Computed values

Calculations on GaMn$_{22}$B$_6$ in F$\bar{4}$3m with r2SCAN+DMFT at 600 K with a fixed double counting, paramagnetic yield a paramagnet's gap by DMFT of 0.0 eV, an instantaneous local moment by DMFT of 3.37 μB and a lasting local moment by DMFT of 3.08 μB.

With r2SCAN+DMFT at 600 K with a fixed double counting, paramagnetic, we obtain for MnFeSi2 in P21 (double counting: fixed, bands: r2scan, kelvin: 600) a paramagnet's gap by DMFT of 0.0 eV, a paramagnet's largest lasting local moment along one axis by DMFT of 0.49 μB and a largest instantaneous local moment along one axis by DMFT of 1.85 μB.

Calculations on InMnTi$_2$ in P4/mmm (double counting: fixed, bands: pbesol, kelvin: 1200) with PBEsol+DMFT at 1200 K with a fixed double counting, paramagnetic yield a paramagnet's gap by DMFT of 0.0 eV, a mass enhancement by DMFT of 1.28, an electronic heat capacity coefficient γ by DMFT, per formula unit of 7.2 mJ/(mol K²), a paramagnet's largest lasting local moment along one axis by DMFT of 0.72 μB and a largest instantaneous local moment along one axis by DMFT of 1.98 μB.

With r2SCAN+DMFT at 600 K with a fixed double counting, paramagnetic, we obtain for Zr3Ti2Fe2Pd4Sn5 in P42/nmc (double counting: fixed, bands: r2scan, kelvin: 600) a paramagnet's gap by DMFT of 0.0 eV.

With PBEsol+DMFT at 600 K with a fixed double counting, paramagnetic, we obtain for SnCuCoMg in F$\bar{4}$3m (double counting: fixed, bands: pbesol, kelvin: 600) a paramagnet's gap by DMFT of 0.0 eV, a mass enhancement by DMFT of 1.59, an electronic heat capacity coefficient γ by DMFT, per formula unit of 10.9 mJ/(mol K²), a paramagnet's largest lasting local moment along one axis by DMFT of 0.41 μB and a largest instantaneous local moment along one axis by DMFT of 1.36 μB.

With PBEsol+DMFT at 600 K, paramagnetic, we obtain for CrHf3N3 in P4/mmm (double counting: following, bands: pbesol, kelvin: 600) a paramagnet's gap by DMFT of 0.0 eV, a mass enhancement by DMFT of 2.31, an electronic heat capacity coefficient γ by DMFT, per formula unit of 16.1 mJ/(mol K²), a lasting local moment by DMFT of 1.29 μB and an instantaneous local moment by DMFT of 2.27 μB.

With r2SCAN+DMFT at 600 K with a fixed double counting, paramagnetic, we obtain for Cu2Se3 in Fdd2 a paramagnet's gap by DMFT of 0.0 eV, a mass enhancement by DMFT of 1.01, an electronic heat capacity coefficient γ by DMFT, per formula unit of 3.4 mJ/(mol K²), a largest instantaneous local moment along one axis by DMFT of 0.46 μB and a paramagnet's largest lasting local moment along one axis by DMFT of 0.02 μB.

With PBEsol+DMFT at 600 K with a fixed double counting, paramagnetic, we obtain for PdCo$_4$ in C2/c (double counting: fixed, bands: pbesol, kelvin: 600) a paramagnet's gap by DMFT of 0.0 eV, a mass enhancement by DMFT of 2.36, an electronic heat capacity coefficient γ by DMFT, per formula unit of 86.5 mJ/(mol K²), a paramagnet's largest lasting local moment along one axis by DMFT of 0.95 μB and a largest instantaneous local moment along one axis by DMFT of 1.68 μB.